DFT results

Calculations on Au in an interstitial position in GaAs (gallium monoarsenide) (charge +1) with PBEsol (remark: rough, as an atom is too loosely held to be harmonic) yield an Au self-force constant along the softest principal axis of 1.2 eV/Å², an Au self-force constant in the principal direction of intermediate stiffness of 8.9 eV/Å² and an on-site force constant of Au along the stiffest direction of 8.9 eV/Å².
With PBEsol, we obtain for Au in an interstitial position in β-trisilicon tetranitride (charge +1) an Au self-force constant along the softest principal axis of 2.3 eV/Å², an Au self-force constant in the principal direction of intermediate stiffness of 9.1 eV/Å² and an on-site force constant of Au along the stiffest direction of 9.1 eV/Å².